[PBEsol] hexagonal lithium cadmium borate, neutral V_Cd defect, relative to the pure elements, supercell of 36 atoms (remark: doubtful): formation energy E_f = 4.68 eV
[PBEsol] Ba3Fe3Si2TaO14 (P321), neutral Fe vacancy, 46-atom cell, from the pure elements (remark: not the ground state; doubtful: two programs disagree under PBEsol): formation energy E_f = 4.13 eV
[PBEsol] Hg3Zn2Se5 (Cm, no. 8), neutral V_Zn defect (site 2 of 2), relative to the pure elements, supercell of 30 atoms (remark: doubtful): formation energy E_f = 2.65 eV
[MACE-MPA-0 (machine-learned potential)] MoNiCu (P-6m2, no. 187), neutral Mo_Cu defect, relative to the pure elements, supercell of 36 atoms: formation energy E_f = 0.96 eV